## LiCaBO3 in Pbca
r2SCAN meta-GGA results
electron effective mass m*: 0.56 m₀

## ZrGe2O6 in C2/c
r2SCAN meta-GGA results
electron effective mass m*: 0.83 m₀

## Fr3IF2 in Immm
r²SCAN+rVV10 results
electron effective mass m*: 0.34 m₀

## PdMg2H4 in C2/c
r2SCAN meta-GGA results
electron effective mass m*: 0.62 m₀

## ScYGeO5 in C2/c
r2SCAN meta-GGA results
electron effective mass m*: 0.50 m₀

## BiGaCsH in P3m1
r²SCAN+rVV10 results
electron effective mass m*: 0.02 m₀

## C30H24CoN4O8 in P-1
r²SCAN+rVV10 results
electron effective mass m*: 9.30 m₀

## Sr4PSe2Br in P2/m
r²SCAN+rVV10 results
electron effective mass m*: 0.41 m₀

## BaCdGa4O8 in Imm2
r2SCAN meta-GGA results
electron effective mass m*: 0.32 m₀

## Pt2MgLi2O6 in C2/m
r2SCAN meta-GGA results
electron effective mass m*: 2.40 m₀

## C21H13N3O2 in P-1
r²SCAN+rVV10 results
electron effective mass m*: 9.10 m₀

## CsNS2O4F2 in P21/c
r2SCAN meta-GGA results
electron effective mass m*: 0.62 m₀

## RuCaO4F in C2/m
r2SCAN meta-GGA results
electron effective mass m*: 4.10 m₀

## LaH(CN2) in P2_1/m
r2SCAN meta-GGA results
electron effective mass m*: 1.80 m₀

## Ba3Sb2O in Pbam
r²SCAN+rVV10 results
electron effective mass m*: 0.70 m₀

## Fr5BrF4 in C2/m
r²SCAN+rVV10 results
electron effective mass m*: 0.34 m₀